First-principles data

TM gives rhombohedral Hf₂GeSb (R3m) a density of states within about 0.4 eV of the Fermi level of 0.505 states/eV per atom. r2SCAN+rVV10+SOC predicts that a (110)-oriented tetragonal Hf₃ZrC₄ surface (P4/mmm) (film thickness 6.9 Å) (remark: doubtful: it includes the strain energy of another functional's geometry) has a surface energy of 2.1 J/m2. DFT-r2SCAN predicts that a neutral Zn-site vacancy (site 4 of 4) in trigonal Ta₃MoZn₈ (P3m1) (36-atom cell, μ_i = μ_i(pure element)) has a defect formation energy of 1.9 eV. DFT-HSE06 predicts that tetragonal Ba₂LaAu (P4mm) has a theoretical band gap of 0.0 eV. DFT-r2SCAN predicts that the (110) surface of K2OsBr6 (C2/m) (17.6 Å film) has an electron affinity of 5.1 eV. r2SCAN+SOC gives a (100)-oriented tetragonal YNi₄Sn₆ surface (I4̄2m) (film thickness 10.1 Å) a density of states within about 0.2 eV of the Fermi level of 0.545 states/eV per atom. DFT-HSE06 gives a Pb-for-In substitution in hexagonal Mg₃In (P6₃/mmc) (1/12 substitution) a density of states within about 0.4 eV of the Fermi level of 0.385 states/eV per atom. DFT-PBEsol gives a neutral Fe-on-La antisite in rhombohedral La₂FePdO₆ (R3̄) (30-atom supercell) (remark: not the ground state) a density of states within about 0.4 eV of the Fermi level of 0.438 states/eV per atom, a spin polarisation near the Fermi level of -56.21 %, a net spin moment of the cell of 13.08 μB and a largest spin moment on one atom of 3.683 μB.